{"compound": "YIr2In", "space_group": "P63/mmc", "method": "r2SCAN meta-GGA", "formation energy [eV atom⁻¹]": -0.52}